{"compound": "baddeleyite-type hafnium dioxide", "system": "interstitial P atom, charge state +3", "method": "HSE06", "P–O distance (4th nearest O atom) [Å]": 2.48, "spring constant along the line from phosphorus to the 4th closest oxygen atom [eV/Å²]": -1.0}